First-principles data

ZnIrBr6 in #148 by DFT (PBEsol) -> density of states within about 0.2 eV of the Fermi level 0.629 states/eV per atom
Mn4Ru8SbAs3 in Pm-3m by BEEF-vdW -> density of states within about 0.4 eV of the Fermi level 0.607 states/eV per atom, spin polarisation near the Fermi level 82.60 %, largest spin moment on one atom 3.492 μB
CuAl2S3I in #8 by PET-OMat-S (machine-learned potential) -> bulk modulus 46 GPa
La3Ga4Sn2 in C2/m by DFT (PBEsol) -> density of states within about 0.2 eV of the Fermi level 0.357 states/eV per atom
Pt5SSe4Te5 in #156, (0001) in-plane biaxial strain of +1% by r²SCAN+D3(BJ) -> theoretical band gap 0.00 eV
brownmillerite barium indate, uniaxially strained by -1% along [010] by DFT (PBEsol) -> electron effective mass 0.25 electron masses
Nb8Sn3AuC4 in Imm2, at 3 GPa by hybrid DFT (HSE06) -> density of states within about 0.4 eV of the Fermi level 0.384 states/eV per atom
cadmium tin phosphide chalcopyrite by DFT (r2SCAN) -> electron effective mass 0.07 electron masses; vs experiment: electron mass = 0.036 m_e (chalcopyrite, 300 K)